Simulation summary

When the (100) surface plane of AgCuIn₂Te₄ in I4̄2m (9.5 Å thick film) is calculated with r2SCAN meta-GGA, the theoretical E_gap is 0.5 eV.
We ran HSE06 hybrid DFT on AgRa₂ReS₅O in I4mm and found that its theoretical E_gap is 0.0 eV.
When the (100) surface plane of MgCd₂S₂Se in Imm2 (6.2 Å thick film) is calculated with HSE06 hybrid DFT, the theoretical E_gap is 3.0 eV.
When strontium monoxide (SrO) in P6₃/mmc is calculated with rVV10, the theoretical E_gap is 2.3 eV. Experimentally, SrO (Fm-3m) has a band gap of 5.8 eV.
We ran WC on Sc₃InAl₂N₆ in Cm and found that its theoretical E_gap is 2.1 eV.
When a thin film exposing the (100) face of K₂PdS₂ (about 9 Å thick, with sodium in place of the outermost potassium) is calculated with HSE06 hybrid DFT, the theoretical E_gap is 0.0 eV.
When In₂AlAsSb₂ in P1 is calculated with HSE06 hybrid DFT, the theoretical E_gap is 0.7 eV.
We ran r2SCAN meta-GGA on CsClF2 in Pnnm (remark: doubtful: it relaxed to a cell whose proportions differ from the given one's by over 8%) and found that its theoretical E_gap is 4.3 eV.